* CaAu8Al2 (C2/m): r2SCAN quadrupole coupling size (Al) 3.76 MHz, highest NQR line (Al) 1.00 MHz
* CaAg2Zn2 (I4/mmm): r2SCAN field gradient Vzz (Ca) 1.39 ×10²¹ V/m², field gradient's asymmetry (Ca) 0.00, quadrupole coupling size (Ca) 1.37 MHz, highest NQR line (Ca) 0.293 MHz
* Nb2Pt3 (Immm): r2SCAN colour CIELAB (L*) 78, colour CIELAB (a*) 2, colour CIELAB (b*) 1, colour CIELAB (C*) 2
* CoCuSc (No. 74): r2SCAN net moment 0.29 μB/atom
* AsBr₅Ca₄ (No. 12): HSE06 calculated least direct gap 2.69 eV, calculated band gap with spin-orbit coupling 2.65 eV
* CoNb₃S₆ (No. 182): r2SCAN field gradient Vzz (Co) 4.93 ×10²¹ V/m², field gradient's asymmetry (Co) 0.05, quadrupole coupling size (Co) 50.0 MHz, highest NQR line (Co) 10.7 MHz, field gradient Vzz (S) 3.34 ×10²¹ V/m², field gradient's asymmetry (S) 0.46
* Ge₂Pd₅ (No. 15): r2SCAN interband ε2 (0.5 eV) 87, interband ε2 (0.75 eV) 52, interband ε2 (1 eV) 41, interband ε2 (1.25 eV) 34, interband ε2 (1.5 eV) 25, interband ε2 (2 eV) 18
* GdPSSe₃ (No. 2): r2SCAN+rVV10 electrons per atom (filled shells, Gd 5d) 1.8, electrons per atom (filled shells, Gd 4f) 7.1, band centre from the valence band top (filled shells, Gd 4f) -4.81 eV, electrons per atom (filled shells, P 3p) 2.9, electrons per atom (filled shells, Se 4p) 4.4, band centre from the valence band top (filled shells, Se 4p) -2.18 eV
* CdCs₄F₁₂Ni₃ (No. 166): r2SCAN+U shifted to the HSE06 gap refractive index at long wavelengths 1.57, electronic permittivity 2.46, refractive index at 589 nm 1.58, birefringence at long wavelengths 0.007, birefringence at 589 nm 0.007, Abbe number 71
* GeO (No. 87): r2SCAN+rVV10 shifted to the HSE06 gap refractive index at 589 nm (across c) 2.38, refractive index at 589 nm (along c) 2.60; vs measured: GeO (amorphous): refractive index 1.78
* Ag₃Al₂Sc (No. 194): r2SCAN mean Bader charge (Sc) 1.52 e, mean Bader charge (Ag) -1.03 e, mean Bader charge (Al) 0.79 e
* LaCuS2 (P21/c): GW (G0W0 from r2SCAN) quasiparticle weight at valence top 0.72, quasiparticle weight at conduction bottom 0.78
* CuMn₂O₉Sr₄ (No. 1): r2SCAN+U shifted to the HSE06 gap refractive index at long wavelengths 2.05, electronic permittivity 4.20, refractive index at 589 nm 2.11, birefringence at long wavelengths 0.126, birefringence at 589 nm 0.148, Abbe number 23
* SrMg6Cu2 (P4/mmm): r2SCAN resistivity times mean free path along worst axis 15.3 ×10⁻¹⁶ Ω m²
* C₁₂H₁₈Cl₃NO₂Si₂Ti (No. 2): r2SCAN+rVV10 mean Bader charge (Cl) -0.59 e
* Au₂Mg (No. 139): r2SCAN bulk modulus 108 GPa
* Sr3LaAu4 (Im-3m): r2SCAN mean interband ε2 from 800 to 2500 nm 10
* As₂EuHfO₈ (No. 5): HSE06 calculated band gap 2.14 eV
* LiCa2CoH6 (Fm-3m): r2SCAN electron density of states mass 9.0 m_e, effective density of conduction states at 300 K 6.8e+20 per cm³, distance to the next conduction band of its spin 0.00 eV, hole mass 0.70 m_e, hole density of states mass 1.1 m_e, effective density of valence states at 300 K 2.7e+19 per cm³
* CrCuF₆Rb (No. 5): r2SCAN+U mean Bader charge (Rb) 0.94 e, mean Bader charge (Cu) 1.48 e, mean Bader charge (Cr) 2.07 e, mean Bader charge (F) -0.75 e
* Y₂Zn₂Zr₃ (No. 160): r2SCAN interband ε2 (3 eV) 16, interband ε2 (5 eV) 6.7
* Cu₅Sc₁₂Sn (No. 71): r2SCAN magnetisation 0.019 T, spin polarisation at Fermi level -4 %
* AuCaFeP (No. 129): r2SCAN elastic constant (C11) 151 GPa, elastic constant (C12) 69.4 GPa, elastic constant (C13) 44.5 GPa, elastic constant (C33) 97.8 GPa, elastic constant (C44) 19.0 GPa, elastic constant (C66) 74.6 GPa
* C₂₆H₄₂Cl₄N₄O (No. 1): HSE06 calculated least direct gap 4.06 eV, calculated band gap with spin-orbit coupling 4.04 eV